MoCrCo2 (P4/mmm) by r²SCAN -> average interband dielectric loss factor ε″ over the 800–2500 nm band 42
SrZn2GaSn (I4mm) by r²SCAN -> average interband dielectric loss factor ε″ over the 800–2500 nm band 19
orthorhombic NbPtRu (Cmcm, #63) by r²SCAN -> average interband dielectric loss factor ε″ over the 800–2500 nm band 51
tetragonal Au₄Ge₃La₂Sn (P-4m2, #115) by r²SCAN -> average interband dielectric loss factor ε″ over the 800–2500 nm band 27
rhombohedral AgCY₂ (R-3m, #166) by r²SCAN -> average interband dielectric loss factor ε″ over the 800–2500 nm band 8.9
tetragonal MnNi₂V (P4/mmm, #123) by r²SCAN -> average interband dielectric loss factor ε″ over the 800–2500 nm band 30
tetragonal Ba₂Cu₃Ge₄In (P-4m2, #115) by r²SCAN -> average interband dielectric loss factor ε″ over the 800–2500 nm band 22
hexagonal Ga₅NiY₃ (P-62m, #189) by r²SCAN -> average interband dielectric loss factor ε″ over the 800–2500 nm band 28
tetragonal InNi₄Sc₅ (P4/mmm, #123) by r²SCAN -> average interband dielectric loss factor ε″ over the 800–2500 nm band 18
monoclinic PdS₁₂Ti₆ (C2/m, #12) by r²SCAN -> average interband dielectric loss factor ε″ over the 800–2500 nm band 14
tetragonal Nb₂SnTa (P4/mmm, #123) by r²SCAN -> average interband dielectric loss factor ε″ over the 800–2500 nm band 40
hexagonal Al₅SiSr₅ (P-6m2, #187) by r²SCAN -> average interband dielectric loss factor ε″ over the 800–2500 nm band 23